Q: What does LAK on r2SCAN geometries give for BAs (F-43m) with 3.12% of the B atoms replaced by C (1.1×10²¹ cm⁻³) (periodic array of neutral dopants, at the undoped r2SCAN lattice, no spin-orbit coupling) (remark: not checked against measurements)?
A: The computed undoped host band gap is 1.719 eV.

Q: What does LAK on r2SCAN geometries give for H-doped rutile GeO2 (P42/mnm) with 3.12% of the O sites substituted (2.2×10²¹ cm⁻³) (periodic array of neutral dopants, at the undoped r2SCAN lattice, no spin-orbit coupling) (remark: not checked against measurements)?
A: The computed undoped host band gap is 2.866 eV.

Task: estimate the LAK on r2SCAN+rVV10 geometries result for Ru-doped 2H-WS2 (P63/mmc) with 4.17% of W sites substituted (7.7×10²⁰ cm⁻³) (bulk layered crystal, periodic array of neutral dopants, at the undoped r2SCAN+rVV10 lattice, site symmetry mm2, no spin-orbit coupling) (remark: not checked against measurements).
Answer: computed undoped host band gap 1.193 eV

Task: estimate the r²SCAN result for heavily selenium-doped GaAlAs2 (P-4m2) with 6.25% arsenic-site substitution (1.4×10²¹ cm⁻³) (ordered alloy, periodic array of neutral dopants, at the undoped r2SCAN lattice, no spin-orbit coupling) (remark: not checked against measurements).
Answer: computed undoped host band gap 1.448 eV

Task: estimate the LAK on r2SCAN geometries result for AlP (F-43m) with 6.25% of the Al atoms replaced by Be (1.5×10²¹ cm⁻³) (periodic array of neutral dopants, at the undoped r2SCAN lattice, no spin-orbit coupling) (remark: not checked against measurements).
Answer: computed undoped host band gap 2.399 eV

Q: What does r2SCAN on r2SCAN+rVV10 geometries give for Mo-doped 2H-WS2 (P63/mmc) with 4.17% of W sites substituted (7.7×10²⁰ cm⁻³) (bulk layered crystal, periodic array of neutral dopants, at the undoped r2SCAN+rVV10 lattice, no spin-orbit coupling) (remark: not checked against measurements)?
A: The computed undoped host band gap is 1.149 eV and the computed HOMO–LUMO gap of the doped supercell over the sampled k-points is 1.128 eV.

Q: What does r²SCAN give for rutile GeO2:Hf (P42/mnm) with Hf_Ge on 2.08% of Ge sites, 7.5×10²⁰ cm⁻³ (periodic array of neutral dopants, at the undoped r2SCAN lattice, no spin-orbit coupling) (remark: not checked against measurements)?
A: The computed undoped host band gap is 2.453 eV and the computed HOMO–LUMO gap of the doped supercell over the sampled k-points is 2.562 eV.

Task: estimate the HSE06 on r2SCAN geometries result for 4H-SiC (P63mc) with O on 6.25% of the C sites (3.0×10²¹ cm⁻³) (periodic array of neutral dopants, site beside 4 Si (hexagonal), at the undoped r2SCAN lattice, site symmetry m, no spin-orbit coupling) (remark: not checked against measurements).
Answer: computed undoped host band gap 3.137 eV

Q: What does LAK on r2SCAN geometries give for Si (Fd-3m) with Mg on 1.56% of the Si sites (7.7×10²⁰ cm⁻³) (periodic array of neutral dopants, at the undoped r2SCAN lattice, no spin-orbit coupling) (remark: not checked against measurements)?
A: The computed undoped host band gap is 1.137 eV.

Task: estimate the HSE06 on r2SCAN geometries result for MgZnO2 (Pmc21) with Ge on 6.25% of the Zn sites (1.3×10²¹ cm⁻³) (ordered alloy, periodic array of neutral dopants, at the undoped r2SCAN lattice, site symmetry m, no spin-orbit coupling) (remark: not checked against measurements).
Answer: computed undoped host band gap 3.844 eV

Task: estimate the HSE06 on r2SCAN geometries result for 3C-SiC:S (F-43m, [S] = 3.0×10²¹ cm⁻³, 6.25% of Si sites) (periodic array of neutral dopants, at the undoped r2SCAN lattice, site symmetry 3m, no spin-orbit coupling) (remark: not checked against measurements).
Answer: computed undoped host band gap 2.223 eV

Task: estimate the HSE06 on r2SCAN geometries result for Ti-substituted 4H-SiC (P63mc, dopant concentration 7.6×10²⁰ cm⁻³, 1.56% of Si positions) (periodic array of neutral dopants, site beside 4 C (quasi-cubic), at the undoped r2SCAN lattice, site symmetry 3m, no spin-orbit coupling) (remark: not checked against measurements).
Answer: computed undoped host band gap 3.136 eV